Simulation summary

| compound | symmetry | case | method | remark | top zone-centre optical mode [cm-1] |
|---|---|---|---|---|---|
| La2CoGe | R3m, #160 | keeping the La2CoSi lattice | HSE06 | without LO-TO splitting | 235 |